Simulation summary

Within DFT (r2SCAN), Rb2AgZnF6 in I4/mmm is found to have a magnetic moment per atom of 0.00 μB/atom.
Ba3Al2As4 in C2/c was studied in r2SCAN+rVV10, where its mean atomic volume equals 29.7 Å³ per atom.
HfNbSe4 in C2/m was studied in r2SCAN+rVV10, where its modulus of elasticity in shear equals 28.2 GPa, its Young's modulus equals 68.3 GPa, its Poisson ratio (ν) equals 0.21, its volumetric mass density equals 6.92 g/cc, its hydrostatic bulk modulus equals 33.4 GPa and its A^U equals 2.9.
Within DFT (r2SCAN), TaMoNi14 in P4/mmm is found to have a ρλ product along the least favorable axis of 25.6 ×10⁻¹⁶ Ω m² and a spin polarization of the current of 11 %.
Within r2SCAN+rVV10, Sr2Sn3Bi3 in P-62m is found to have a mean Bader atomic volume of strontium of 21.1 Å^3, a mean Bader atomic volume of tin of 30.1 Å^3 and a mean Bader atomic volume of bismuth of 42.5 Å^3.
Na2In2GeSe6 in Cc was studied in r2SCAN+rVV10, where its minimum germanium–selenium bond distance d_min equals 2.34 Å, its minimum indium–selenium bond distance d_min equals 2.57 Å and its minimum sodium–selenium bond distance d_min equals 2.85 Å.
Within r2SCAN+rVV10, AuRhTe4 in C2/m is found to have an average Au Bader charge of -0.30 e, an average Rh Bader charge of -0.18 e and an average Te Bader charge of 0.12 e.
Ca3Ag4Si2 in C2/m was studied in DFT (r2SCAN), where its C11 equals 89.4 GPa, its C12 equals 45.1 GPa, its C13 equals 35.0 GPa, its C22 equals 117 GPa, its C23 equals 47.1 GPa and its C33 equals 87.7 GPa.